First-principles data

Pb2Hg2STe3 (#156) by MACE-MPA-0+D3(BJ) (machine-learned potential) -> ΔH_f -0.1 eV/atom
HfTa2NbC3 (#160) by PET-OMat-S (machine-learned potential) -> elastic tensor component C44 65.70 GPa, isotropic Poisson ratio (VRH) 0.305, polycrystalline P-wave velocity 5.483 km s⁻¹, transverse wave speed c_T in a polycrystalline solid 2.903 km s⁻¹, Θ_D (elastic) 411.7 K
P4SiSe8 (#216) by r²SCAN -> density 4.218 g/cc, mean distance to the closest neighbouring atom 2.383 angstrom, unit-cell edge length a 10.73 angstrom, mean distance between the phosphorus site and the 9 closest atoms 2.900 angstrom
Ba3WO6 (tribarium tungstate) (#225), at a pressure of 5 GPa by HSE06 -> unit-cell edge length a 8.713 angstrom, density 6.948 g/cc, mean distance to the closest neighbouring atom 2.197 angstrom, minimum first-shell distance around W 1.904 angstrom, longest W–X distance (X = first-shell neighbor) 1.904 angstrom, dilatation ΔV/V -4.165 %
Ce2CuRuSi2 (#115), biaxially strained by +1.5% in the (001) plane by GGA-PBEsol -> spin polarization near the Fermi level 41.04 %, highest spin moment of any atom 0.435 μ_B, energy difference ΔE with respect to the unstrained lattice 2.723 meV/atom, avg. in-plane stress (+ = tension) 1.597 GPa
TiGeO4 (#82) by MACE-MPA-0 (machine-learned potential) -> incompressibility 17 GPa
hexagonal-diamond Ge (P63/mmc), +1.5% shear strain between [0001] and [1-100] by GGA-PBEsol -> energy difference ΔE with respect to the unstrained lattice 0.589 meV/atom, shear stress 0.559 GPa
Pb3HgS4 (P4/mmm) by PET-OMAD-S (machine-learned potential) -> cell volume per atom 24 A^3/atom
MgS (magnesium sulfide) (#156) by r²SCAN -> reciprocal of the direction-averaged inverse hole effective mass 0.920 m0
Au3Cu7 (#12) by r²SCAN -> mean density of states in a window of roughly ±0.2 eV centred on E_F 0.270 states/eV per atom
Mn2ClI5 (#38) by HSE06 -> net spin moment 1.0 μB/atom
Ga6P2AsSb3 (#156), same cell size and shape as Al6P2AsSb3 by r²SCAN -> mean distance to the closest neighbouring atom 2.486 angstrom, mean distance between the gallium site and the 4 closest atoms 2.542 angstrom
PbVS3 (#36) by HSE03 -> calculated band gap 1.2 eV
Cs2AuI3Br2 (#2) by GGA-PBEsol (remark: doubtful: the gap is so narrow that the bands may be inverted) -> effective mass of electrons 0.07 m0
Mg3Hg2S3Te2 (I-4m2) by GGA-PBEsol -> effective mass of electrons 0.09 m0
SrCd2Au2Al2 (R-3m) by optB88-vdW -> cell volume per atom 23 A^3/atom